formula  symmetry  theory  remark  result
Ba$_8$S$_4$Se$_3$  #12  r2SCAN+rVV10  metallic, and in good metals electrons carry most of the heat  B/G ratio 1.73; longitudinal elastic wave velocity (v$_l$) 3.87 km/s; speed of sound (transverse waves) 2.21 km/s; average elastic wave velocity v$_m$ 2.46 km/s; Debye temp. 221 K; minimum lattice thermal conductivity 0.42 W m⁻¹ K⁻¹
Co$_3$Ni$_2$O$_8$  #2  r2SCAN+U  -  B/G ratio 1.86; longitudinal elastic wave velocity (v$_l$) 7.12 km/s; speed of sound (transverse waves) 3.98 km/s; average elastic wave velocity v$_m$ 4.43 km/s; Debye temp. 625 K; minimum lattice thermal conductivity 1.9 W m⁻¹ K⁻¹
Na3LiPu2Te6  C2/m  r2SCAN+rVV10  -  tellurium 5p band centre (filled states only, valence band top at zero) -1.46 eV
BeHI  #36  r2SCAN+rVV10  -  atomic volume 19.9 A^3/atom